First-principles data

## dissociative (e,2e) reaction of gas-phase WFCl5 leading to neutral WCl5 and the F⁺ ion
CCSD(T)//ωB97X-D3(BJ) results
remark: not checked against measurements; some of this molecule's thresholds have a large triples correction
thermochemical threshold energy at 0 K: 21.06 eV

## gas-phase dissociative electron attachment e⁻ + S(NEtMe)2 → S(NEtMe)⁻ + NEtMe
ωB97M-V//ωB97X-D3(BJ) results
remark: not checked against measurements
thermochemical threshold energy at 0 K: 0.81 eV

## the gas-phase dissociative ionization e⁻ + BCl2(hmds) → BCl(hmds)⁺ + Cl + 2 e⁻, hmds: bis(trimethylsilyl)amido
r²SCAN-D4//ωB97X-D3(BJ) results
remark: not checked against measurements
thermochemical threshold energy at 0 K: 10.25 eV

## the gas-phase dissociative ionization e⁻ + Pt(MeCp)Me2(NH2) → Pt(MeCp)Me(NH2) + CH3⁺ + 2 e⁻
r²SCAN-D4//ωB97X-D3(BJ) results
remark: not checked against measurements
thermochemical threshold energy at 0 K: 11.89 eV